Computed values

formula & symmetry & functional & remark & formation energy referenced to the P6/mmm phases of SrAu$_{3}$Ga$_{2}$ and BaAu$_{3}$Ga$_{2}$ [meV/atom] \\
\hline
ordered Ba$_{0.5}$Sr$_{0.5}$Au$_{3}$Ga$_{2}$ & P6/mmm & r²SCAN+D4 & doubtful: it includes the strain energy of another functional's geometry & 5.582 \\